According to r2SCAN, B20 rhodium silicide in P213, No. 198 has a magnetic moment of 0.00 μ_B/atom. At the r2SCAN level, lutetium nickel arsenide (LuNiAs) in F-43m, No. 216 shows a ΔHf of -1.01 eV per atom. According to r2SCAN, Ag3Po2 in Pmma has a ΔHf of 0.01 eV per atom. At the r²SCAN+rVV10 level, AgBi6Zr6S19Cl5 in P21/m, No. 11 shows a crystallographic density Dx of 4.89 g/cm^3, an energy above the convex hull of competing phases of 50 meV atom⁻¹ and a cohesive energy (E_coh) of 4.42 eV per atom. At the spin-polarised G0W0@HSE06 (with r²SCAN+U's spin-orbit coupling added) level, aluminum molybdenum oxide (Al3MoO6) in R3, No. 146 (start: HSE06) shows a G0W0(HSE06) quasiparticle gap including SOC of 4.88 eV, a CBM spin splitting (G0W0+SOC, HSE06 starting point) of 0.00 eV and an energy of the lowest unoccupied d state above the CBM (G0W0 on HSE06, with SOC) of 0.00 eV. According to BEEF-vdW, on RPBE's structures, the (10-1) NbSiP surface in C2/m, No. 12 has a BEEF-vdW hydrogen adsorption energy E_ads of -0.28 eV. At the r2SCAN level, lanthanum aluminum boride (La7Al4B36) in I4/mmm, No. 139 shows a ΔHf of -0.58 eV per atom. According to r²SCAN+rVV10, scandium zirconium carbide (ScZr3C3) in C2/m, No. 12 has a magnetic moment of 0.00 μ_B/atom. According to r²SCAN+rVV10, the (-111) In7SnCAs7S32 surface in P1, No. 1 has a surface energy γ of 0.40 J m-2. At the r2SCAN level, the (11-23) face of scandium molybdenum nitride (ScMo3N6) in P6322, No. 182 shows a surface energy γ of 1.05 J m-2. According to r2SCAN, the (21-31) face of Mg2Be17 intermetallic in R-3m, No. 166 has a surface energy γ of 1.83 J m-2. At the r2SCAN level, Cu4S3 in P-3m1 shows a crystallographic density Dx of 5.13 g/cm^3, an energy above the convex hull of competing phases of 11 meV atom⁻¹, a cohesive energy (E_coh) of 3.76 eV per atom and a Fermi-level density of states of 0.69 per eV per atom. According to r2SCAN, CuBeGePN4 in I-4, No. 82 has a magnetic moment of 0.00 μ_B/atom. At the r²SCAN+rVV10 level, RbCuZrTeSe2 in Cmcm, No. 63 shows a calculated energy band gap of 0.06 eV. According to PBEsol, Zr4Pt13Au3 intermetallic in P-3m1, No. 164 has a bulk modulus K of 237 GPa. According to r2SCAN, Hf3Pt4 intermetallic in R-3, No. 148 has an average volume per atom of 17.8 A^3/atom.